{"compound": "tetragonal Ta4BaO6", "space_group": "P4/mmm", "system": "Zr substituting for Ba, sublattice concentration 1/4", "method": "vdW-DF2", "remark": "doubtful: a missing or small moment may come from starting with too little spin, or none", "DOS near EF (about ±0.4 eV) [states/eV per atom]": 0.287}
{"compound": "monoclinic Hf4SSe3Te4", "space_group": "Pm", "system": "neutral Se monovacancy (site 2 of 3), cell size N_atoms = 24", "method": "rev-vdW-DF2", "DOS near EF (about ±0.4 eV) [states/eV per atom]": 0.345}